Na2ThAu2Te4 (C2/m, #12) by DFT-PBEsol -> Voigt–Reuss–Hill shear modulus 9.85 GPa, Young's modulus (Voigt–Reuss–Hill average) 25.52 GPa, VRH Poisson's ratio 0.295, longitudinal acoustic velocity (polycrystalline average) 2.139 km s⁻¹, transverse wave speed c_T in a polycrystalline solid 1.153 km s⁻¹, Debye temperature derived from elastic moduli 124.1 K
ordered Ga0.25In0.75Sb0.75As0.25 (Pmm2, #25) by vdW-DF3-opt1 -> ΔH_f -0.09 eV atom⁻¹